First-principles data

Q: What does r2SCAN give for ilmenite-type MgGeO3 (R-3) (+1% uniaxial strain along [0001])?
A: The lowest optical phonon at the zone centre (negative if imaginary) is 203.8 cm⁻¹, the mean lattice thermal conductivity at 300 K is 16.39 W/(m K), the lattice thermal conductivity across the c axis at 300 K is 17.71 W/(m K), the lattice thermal conductivity along the c axis at 300 K is 13.75 W/(m K) and the mean lattice thermal conductivity at 300 K with a single isotope of each element is 16.84 W/(m K).

Q: What does MACE-MPA-0 (machine-learned potential) give for Au4 Eu2 Ga1 In2 Zn1 (C222)?
A: The lowest optical phonon at the zone centre (negative if imaginary) is 33.84 cm⁻¹.

Task: estimate the PBEsol result for Ga1 O6 Sb1 Te1 (P312).
Answer: lowest optical phonon at the zone centre (negative if imaginary) 59.57 cm⁻¹

Q: What does rVV10 give for ordered W0.75Mo0.25Se2 (P-6m2) (under biaxial strain of -1.2% in the (0001) plane)?
A: The lowest optical phonon at the zone centre (negative if imaginary) is 14.77 cm⁻¹.

Q: What does HSE06 give for titanium copper antimonide (TiCu5Sb) (P4/mmm)?
A: The lowest optical phonon at the zone centre (negative if imaginary) is 61.15 cm⁻¹.

Task: estimate the r2SCAN result for sodium indium scandium sulfide (Na2InScS4) (P-3m1).
Answer: lowest optical phonon at the zone centre (negative if imaginary) 40.49 cm⁻¹, mean electronic relative permittivity 5.359, long-wavelength refractive index (mean over directions) 2.315 and birefringence (extraordinary less ordinary index) -0.344

Task: estimate the PET-OMat-S (machine-learned potential) result for Ag1 P1 S1 (Pnma).
Answer: lowest optical phonon at the zone centre (negative if imaginary) 21.07 cm⁻¹

Task: estimate the PET-OMAD-S (machine-learned potential) result for AgPtCu4 (F-43m).
Answer: lowest optical phonon at the zone centre (negative if imaginary) 63.76 cm⁻¹